Simulation summary

Q: What does DFT (PBEsol) give for WCo5 [Cmmm] (+2.4% biaxial strain in the (001) plane)?
A: The volume is 11.1 Å³/atom.

Q: What does hybrid DFT (HSE06) give for HfNb2WC4 [R3m]?
A: The volume is 11.1 Å³/atom.